Simulation summary

Ga2AlAsN2 in Pm was studied in DFT-PBEsol (remark: doubtful: the cells may differ in a second way, such as a distortion that only some of them made, so their differences needn't come from the stated change), where its near-Fermi-level density of states (DOS, window half-width ≈ 0.4 eV) equals 0.104 states/eV per atom.

Neutral v_Al in A15 V3Al (32-site supercell) was studied in optB86b-vdW, where its near-Fermi-level density of states (DOS, window half-width ≈ 0.4 eV) equals 1.569 states/eV per atom.

Within DFT-PBE, neutral V_Si in LaRu2Si2 in I4/mmm (25-site supercell) is found to have a near-Fermi-level density of states (DOS, window half-width ≈ 0.4 eV) of 0.620 states/eV per atom.

Within DFT-r2SCAN, Zr3CN2 in I4/mmm is found to have a near-Fermi-level density of states (DOS, window half-width ≈ 0.4 eV) of 0.243 states/eV per atom.

Neutral V_C (next to 4 Hf and 2 Ta) in HfTaC2 in P4/mmm (32-site supercell) was studied in SCAN, where its near-Fermi-level density of states (DOS, window half-width ≈ 0.4 eV) equals 0.256 states/eV per atom.

Within rSCAN, B_N (site 1 of 3) in Hf5ZrN6 in P-6m2 (16.7% B-doped) is found to have a near-Fermi-level density of states (DOS, window half-width ≈ 0.4 eV) of 0.322 states/eV per atom.

Within DFT-PBE, a neutral Pd vacancy in cubic Laves phase SrPd2 in Fd-3m (24-atom cell) is found to have a near-Fermi-level density of states (DOS, window half-width ≈ 0.4 eV) of 0.426 states/eV per atom.

Neutral V_W (site 2 of 2) in W3MoSi8 in P2/m (24-site supercell) was studied in DFT-PBE, where its near-Fermi-level density of states (DOS, window half-width ≈ 0.4 eV) equals 0.122 states/eV per atom.

As_Si (next to 1 Mo, 5 Pt and 2 Si) in MoPt2Si3 in Pmc2_1 (1 of 12 replaced) was studied in DFT-PBEsol, where its near-Fermi-level density of states (DOS, window half-width ≈ 0.4 eV) equals 0.235 states/eV per atom.

Within PBEsol+U, spinel ZnNi2O4 is found to have a near-Fermi-level density of states (DOS, window half-width ≈ 0.4 eV) of 0.398 states/eV per atom, a spin polarisation of the electronic states near the Fermi level of 99.98 % and a largest on-site spin moment of 1.318 μB.

Within DFT-PBE, AuTl2 in I4/mcm is found to have a near-Fermi-level density of states (DOS, window half-width ≈ 0.4 eV) of 0.441 states/eV per atom.

Au_Pt in PtIn2 in Fm-3m (1 of 8 replaced) was studied in SCAN, where its near-Fermi-level density of states (DOS, window half-width ≈ 0.4 eV) equals 0.395 states/eV per atom.